* CoAgNi (P3m1): vdW-DF (remark: doubtful) near-Fermi-level density of states (DOS, window half-width ≈ 0.4 eV) 1.202 states/eV per atom, maximum site-projected spin moment 1.760 μB
* orthorhombic ZrP2 (zirconium diphosphide) (Pnma, no. 62): GGA-PBEsol (remark: doubtful: the average over energy may be far from the value at the Fermi level itself, and can even change the other way) near-Fermi-level density of states (DOS, window half-width ≈ 0.4 eV) 0.185 states/eV per atom
* Ti4Mo4C5 (Cm), +2% biaxial strain in the (010) plane, other dimensions held: GGA-PBE near-Fermi-level density of states (DOS, window half-width ≈ 0.4 eV) 0.548 states/eV per atom, strain-induced change in total energy 14.95 meV atom⁻¹, direction-averaged in-plane stress σip (positive for tension) 9.414 GPa
* orthorhombic platinum nickel silicide (PtNi3Si4) (Pmc21, no. 26): GGA-PBE near-Fermi-level density of states (DOS, window half-width ≈ 0.4 eV) 0.277 states/eV per atom
* monoclinic niobium vanadium oxide (NbV3O8) (Cm, no. 8), (010)-layered antiferromagnetic order: GGA-PBE near-Fermi-level density of states (DOS, window half-width ≈ 0.4 eV) 0.422 states/eV per atom, maximum site-projected spin moment 0.986 μB
* A7 elemental antimony: SCAN (remark: doubtful) near-Fermi-level density of states (DOS, window half-width ≈ 0.4 eV) 0.219 states/eV per atom
* GaAl2As3 (Cmcm), at 4 GPa: GGA-PBE near-Fermi-level density of states (DOS, window half-width ≈ 0.4 eV) 0.381 states/eV per atom
* trigonal zirconium tantalum niobium nitride (ZrTa3Nb4N8) (P3m1, no. 156), under 6 GPa pressure: r²SCAN near-Fermi-level density of states (DOS, window half-width ≈ 0.4 eV) 0.213 states/eV per atom
* monoclinic ordered Sn0.375Ge0.625 (Pm, no. 6), under 2 GPa pressure: r²SCAN+D3(BJ) near-Fermi-level density of states (DOS, window half-width ≈ 0.4 eV) 0.044 states/eV per atom
* monoclinic MoReS2Te2 (Pm, no. 6): GGA-PBE near-Fermi-level density of states (DOS, window half-width ≈ 0.4 eV) 0.221 states/eV per atom
* Ta3VC4 (P21/m): LDA (VWN) near-Fermi-level density of states (DOS, window half-width ≈ 0.4 eV) 0.384 states/eV per atom
* Zr4GeSb7 (Pm), -1.6% biaxial strain in the (001) plane: GGA-PBEsol near-Fermi-level density of states (DOS, window half-width ≈ 0.4 eV) 0.286 states/eV per atom, strain-induced change in total energy 7.605 meV atom⁻¹, direction-averaged in-plane stress σip (positive for tension) -3.293 GPa
* orthorhombic Nb3Ru6Co2Ni intermetallic (Pmm2, no. 25): GGA-PBE near-Fermi-level density of states (DOS, window half-width ≈ 0.4 eV) 1.022 states/eV per atom
* Ta2NbWO8 (P-1): r²SCAN near-Fermi-level density of states (DOS, window half-width ≈ 0.4 eV) 0.398 states/eV per atom
* orthorhombic ruthenium niobium oxide (RuNb3O8) (Immm, no. 71): r²SCAN near-Fermi-level density of states (DOS, window half-width ≈ 0.4 eV) 0.239 states/eV per atom
* orthorhombic molybdenum antimonide (MoSb2) (Pnnm, no. 58), lattice fixed to that of CrSb2: optB86b-vdW near-Fermi-level density of states (DOS, window half-width ≈ 0.4 eV) 0.792 states/eV per atom